Computed values

orthorhombic YIn2Ga2N5 in No. 71 by DFT (PBEsol) -> atomic volume 12 A^3/atom
MgMn2Hg2Te5 in Cm by DFT (PBEsol) -> atomic volume 32 A^3/atom
tetragonal PbCa2NP in No. 123 by DFT (PBEsol) -> atomic volume 21 A^3/atom
V3Al in P4/mmm by DFT (PBEsol) -> atomic volume 13 A^3/atom
tetragonal ScTi3P2 in No. 107 by DFT (PBEsol) -> atomic volume 15 A^3/atom
trigonal TaNbN2 in No. 164 by r2SCAN+rVV10 -> atomic volume 11 A^3/atom
tetragonal RbKCdO2 in No. 107, under biaxial strain of +3% in the (001) plane by MACE-MPA-0+D3(BJ) (machine-learned potential) -> atomic volume 24 A^3/atom
orthorhombic TaVNi6 in No. 25 by DFT (r2SCAN) -> atomic volume 11 A^3/atom